DFT results

When Ni6PdW [P4/mmm, #123] is calculated with PET-OMat-S (machine-learned potential) (remark: without LO-TO splitting), the highest phonon wavenumber at q = 0 (without LO–TO splitting) is 264 cm-1.
We ran HSEsol+SOC on Na3ClBr2 [P-3m1] and found that its atomic volume is 24.4 Å³/atom.